Computed values

Calculations on Ag substituting for Ir in TiIrAu [C2/m] (1 in 12) with r2SCAN+rVV10 yield a substitutional energy of 0.98 eV.

Calculations on the (010) facet of silver(II,III) oxide (Ag3O4) [P21/c] (4.6 Å thick film) with DFT (PBEsol) yield a surface energy γ of 1.04 J m⁻².

Calculations on the (100) facet of lithium zinc phosphate (LiZnPO4) [I-4] (7.1 Å thick film) with DFT (r2SCAN) (remark: doubtful: the cell isn't fully relaxed) yield a surface energy γ of 0.75 J m⁻².

Calculations on LaSc3O6 [R3] with DFT (r2SCAN) yield a cell parameter a of 5.540 Å and a cell parameter along the c axis of 14.33 Å.